Simulation summary

formula	space group	case	method	remark	result	experiment
Ti3Co3Ge2Si	P-6	+4.5% shear strain between [11-20] and [1-100]	PBEsol	-	computed bandgap 0.0 eV	-
CuZn<sub>4</sub>	C2/m	-	MACE-MPA-0 (machine-learned potential)	without LO-TO splitting	highest Γ-point phonon frequency 182 cm⁻¹	-
GaAlN2	P3m1	-2.25% uniaxial strain along [11-20]	GW (G0W0@PBE)	-	computed E<sub>g</sub>^dir 4.411 eV	-
wolframite-type scandium tantalate	P2/c	(100) biaxial strain, ε = -0.8%	PBEsol	-	unit-cell parameter a 4.839 Å; length of lattice vector b 5.626 Å; unit-cell parameter c 5.056 Å; mass density 6.997 g/cm3; mean distance to the closest neighbouring atom 1.951 Å; shortest O nearest-neighbour distance 1.895 Å	-
LaPd2Sb2	P4/nmm	-0.5% biaxial strain in the (100) plane	PBEsol	-	average volume per atom 22 Å³ per atom	-
Li<sub>8</sub>TiO<sub>6</sub>	P6<sub>3</sub>cm	-	r²SCAN	-	elastic stiffness coefficient c<sub>33</sub> 136.5 GPa; elastic stiffness coefficient c<sub>44</sub> 63.50 GPa; Poisson's ratio (Voigt–Reuss–Hill average) 0.227; polycrystalline longitudinal elastic wave velocity v<sub>l</sub> 7.995 km/s; polycrystalline transverse sound velocity 4.752 km/s; θ<sub>D</sub>^el 741.3 K	-
TiSiC<sub>2</sub>	P3m1	-	MACE-MPA-0+D3(BJ) (machine-learned potential)	-	bulk modulus B<sub>0</sub> 182 GPa	-
InVO<sub>3</sub>	R3c	uniaxial strain ∥ [0001]: -2.4%	PBEsol	-	unit-cell parameter a 5.326 Å; unit-cell parameter c 13.31 Å; mass density 6.511 g/cm3; mean distance to the closest neighbouring atom 2.000 Å; shortest O nearest-neighbour distance 1.972 Å; longest O bond length in the first coordination shell 2.341 Å	-
Sr<sub>3</sub>Ni<sub>2</sub>Sn<sub>4</sub>O<sub>14</sub>	C2	-	PBE+U	-	unit-cell parameter a 14.80 Å; length of lattice vector b 8.584 Å; unit-cell parameter c 5.452 Å; angle between the a and c axes of the conventional cell 92.20 degrees	-
CuSnF<sub>6</sub>	R-3	uniaxial strain ∥ [0001]: +2%	PBE	-	magnetic moment 0.1 μ_B/atom	-
ZrTiSnSe<sub>6</sub>	-	free-standing 2D crystal	r²SCAN+rVV10	-	conduction band minimum below the vacuum level 5.5 eV	-
Fe3Co3Ga2C	P4mm	at 1.5 GPa	PET-OMat-S (machine-learned potential)	-	average volume per atom 11 Å³ per atom	-
MnSbSe<sub>2</sub>I	C2/m	↑↓↑↓ spin stacking of (001) planes	PBEsol	-	largest local magnetic moment (spin contribution) 4.220 Bohr magnetons	-
lithium zinc phosphide	F-43m	with the lattice vectors of LiZnAs	MACE-MPA-0 (machine-learned potential)	-	polycrystalline longitudinal elastic wave velocity v<sub>l</sub> 4.962 km/s; polycrystalline transverse sound velocity 3.078 km/s; θ<sub>D</sub>^el 386.3 K	-
ordered Sc<sub>0.875</sub>In<sub>0.125</sub>N	R-3m	-	PET-OMat-S (machine-learned potential)	-	modulus of rigidity (Hill average) 134.1 GPa; Young's modulus E in the Hill approximation 326.5 GPa; elastic stiffness coefficient c<sub>11</sub> 390.5 GPa; elastic stiffness coefficient c<sub>12</sub> 99.87 GPa; elastic stiffness coefficient c<sub>13</sub> 90.12 GPa; elastic stiffness coefficient c<sub>33</sub> 390.6 GPa	-
AuAlS<sub>2</sub>	P-3m1	-	LDA	-	computed bandgap 0.0 eV	-
PtAu	P-6m2	-	PET-OMAD-S (machine-learned potential)	without LO-TO splitting	highest Γ-point phonon frequency 164 cm⁻¹	-
boron thiophosphate	I222	(001) biaxial strain, ε = +1.2%	CHGNet 0.3.0+D3(BJ) (machine-learned potential)	doubtful: it relaxed to a cell whose proportions differ from the given one's by over 8%	energy relative to the unstrained structure 0.283 meV atom⁻¹; mean in-plane stress σ<sub>∥</sub> (positive = tensile) 0.182 GPa	-
TaPt<sub>3</sub>S<sub>6</sub>Se<sub>2</sub>	P2/m	(100) biaxial strain, ε = -2%	PBE+D3(BJ)	-	average volume per atom 19 Å³ per atom	-
wurtzite lithium chloride	-	(0001) biaxial strain, ε = -0.8%	PBEsol	-	lowest zone-centre optic mode frequency (negative when imaginary) 70.90 cm⁻¹; one-third of the trace of the high-frequency dielectric tensor 2.547	unstrained LiCl (Fm-3m): electronic permittivity 2.79 (low temperature)
zirconium trisulfide	-	free-standing 2D crystal	LDA	-	ionization potential 6.1 eV	-
Sr2PbSnO6	Fm-3m	-	SevenNet-l3i5 (machine-learned potential)	-	enthalpy of formation -1.9 eV atom⁻¹	-
ordered In<sub>0.5</sub>Ga<sub>0.5</sub>AlO<sub>3</sub>	Cm	(001) biaxial strain, ε = +1%	PBE	-	energy relative to the unstrained structure 1.431 meV atom⁻¹; mean in-plane stress σ<sub>∥</sub> (positive = tensile) 2.325 GPa	-
CrMoN<sub>2</sub>	R-3m	-	WC	not the ground state	magnetic moment 0.7 μ_B/atom	-